Computed values

| crystal | space group | method | remark | result |
|---|---|---|---|---|
| Zr5S9Cl2 | C2/m | r2SCAN+rVV10 | - | density ρ 3.54 g/cm³; cohesive energy per atom 5.58 eV/atom |
| Ag2NiO2 | R-3m, no. 166 | PBEsol | the magnetic order is undecided | largest atomic magnetic moment 0.34 μB; μ_0M_s 0.09 T; Fermi-level spin polarization magnitude 51 %; min(E_non-FM) − EFM 0.0 meV per magnetic atom |
| Lu2CuRuO6 | P21/c | HSE06 | - | mean atomic volume 11.2 Å3/atom |
| K2Ti2O5 | Fddd, no. 70 | r2SCAN+U | - | density ρ 2.86 g/cm³ |